Relaxed structures from a DFT study of the gas-phase oxidative addition Ru(CH2CHCHCH2)(CO)2 + CH4 → RuH(CH2CHCHCH2)(CH3)(CO)2

They can include metastable forms and fragments. Learned potentials proposed many of the starting structures.

A free molecule (7 C, 10 H, 2 O and 1 Ru atoms, singlet), relaxed in ωB97X-D3(BJ):
20
pbc="F F F"
Ru 0.428 0.041 -0.438
C -1.753 0.369 -0.419
H -2.114 -0.061 0.517
H -2.35 0.116 -1.3
C -1.063 1.606 -0.431
H -1.127 2.3 -1.272
C -0.108 1.849 0.616
H 0.546 2.722 0.557
C 0.073 0.832 1.585
H 0.915 0.931 2.276
H -0.779 0.276 1.98
C 0.089 -1.913 0.532
H 0.324 -2.767 -0.121
H 0.703 -2.008 1.44
H -0.968 -1.99 0.822
C 2.265 -0.309 -0.043
O 3.347 -0.522 0.243
C 0.288 -0.963 -2.056
O 0.153 -1.575 -3.008
H 1.131 1.065 -1.48

An intermediate (7 C, 10 H, 2 O and 1 Ru atoms, singlet), relaxed in ωB97X-D3(BJ):
20
pbc="F F F"
Ru -0.051 0.314 -0.435
C 0.624 -1.266 -1.624
H -0.193 -1.922 -1.948
H 1.341 -1.065 -2.427
C 1.178 -1.459 -0.292
H 2.25 -1.453 -0.079
C 0.236 -1.501 0.759
H 0.596 -1.442 1.792
C -1.158 -1.354 0.457
H -1.832 -1.21 1.307
H -1.595 -1.931 -0.363
C -1.507 0.898 -1.496
O -2.367 1.109 -2.225
C 1.241 1.499 -1.167
O 2.029 2.19 -1.631
C -0.14 1.706 1.875
H 0.86 1.264 1.789
H -0.676 1.25 2.717
H -0.796 1.583 0.973
H -0.04 2.79 2.018
